First-principles data

According to G0W0@r²SCAN, cubic Cs₆HfTeF₈ (space group Fm3̄m) has a computed G0W0 band gap of 4.30 eV.
According to hybrid DFT (HSE06), monoclinic NaLu₂CuSe₄ (space group P2/m) has a computed electronic band gap of 2.09 eV.